{"formula": "amorphous InGaZnO_x (In/Ga/Zn molar ratio 2/3/1)", "case": "O atom (bonded to 3 In and 1 Zn; 2.80 Å from the defect) at interstitial H (charge +1; as a hydroxyl; nearest metals Ga at 2.4 Å, In at 2.4 Å, Zn at 2.5 Å, Ga at 2.6 Å and Ga at 2.9 Å)", "xc": "r2SCAN", "remark": "such values missed their lab check; a learned potential made the glass", "¹⁷O quadrupolar coupling constant C_Q [MHz]": 2.08, "EFG asymmetry parameter η": 0.75}
{"formula": "amorphous InGaZnO4", "case": "O atom (bonded to 1 In, 1 Ga and 2 Zn at 1.89 to 2.15 Å), defect-free, quenched sample 6", "xc": "LAK on r²SCAN geometries", "remark": "such values missed their lab check; a learned potential made the glass", "¹⁷O quadrupolar coupling constant C_Q [MHz]": 3.40}
{"formula": "amorphous InGaZnO_x (In/Ga/Zn molar ratio 3/2/1)", "case": "O atom (bonded to 1 In, 1 Ga and 1 Zn; 3.95 Å from the defect) at interstitial H (charge +1; as a hydroxyl; nearest metals Ga at 2.4 Å, Ga at 2.7 Å, In at 2.8 Å, Ga at 3.1 Å and Ga at 3.4 Å)", "xc": "r2SCAN", "remark": "such values missed their lab check; a learned potential made the glass", "¹⁷O quadrupolar coupling constant C_Q [MHz]": 4.96, "EFG asymmetry parameter η": 0.35}
{"formula": "amorphous In-Ga-Zn oxide (In:Ga:Zn = 2:1:1)", "case": "O atom (bonded to 2 In and 1 Ga; to 3 In and 1 Ga without the defect; 3.38 Å from the defect) at interstitial H (charge -1; as a hydroxyl; nearest metals Zn at 2.5 Å, Zn at 2.6 Å, Ga at 2.7 Å, In at 2.8 Å and Ga at 3.0 Å)", "xc": "r2SCAN", "remark": "such values missed their lab check; a learned potential made the glass; the structure isn't a minimum in HSE06; metals trap two of the electrons, and in HSE06 such forms are almost never as stable as charge +1; includes a lasting rearrangement of the glass", "¹⁷O quadrupolar coupling constant C_Q [MHz]": 4.08, "EFG asymmetry parameter η": 0.68}